According to RPBE, Mo on the Ni site at the (011) twin boundary in MnP-type NiSi (one impurity atom per 0.66 nm²) (remark: not checked against measurements) has a segregation energy at the most stable site, relative to a substitutional site in bulk NiSi (negative = favorable segregation) of -0.16 eV.